DFT (r2SCAN) run on InPd2La in P6_3/mmc finished: density = 8.76 g/cm³, energy above competing phases = -9 meV/atom, cohesive energy = 4.48 eV/atom, states at Fermi level = 0.49 per eV per atom